First-principles data

According to r²SCAN+SOC, electron carriers in hexagonal WSe₂ in P6̄m2 (remark: The undoped crystal's own electrons and holes change the coefficient by 10 μV/K or more up to 10¹⁸ per cm³ at 900 K, and the second set's often at heavier doping and lower temperature too. Those values hang on the gap, and on giving electrons and holes the same relaxation time. r2SCAN usually makes a gap too narrow. HSE06 gives these bands a gap of 1.46 eV) has a highest power factor over relaxation time (300 K) of 15 ×10¹⁰ W/(m K² s), a highest power factor over relaxation time (600 K) of 49 ×10¹⁰ W/(m K² s) and a highest power factor over relaxation time (900 K) of 82 ×10¹⁰ W/(m K² s). According to r²SCAN, Co3InN in Pm-3m has a highest phonon frequency of 628 cm-1, a mean phonon frequency of 257 cm-1, a Debye temperature of the mean phonon frequency of 494 K and a widest phonon gap of 122 cm-1.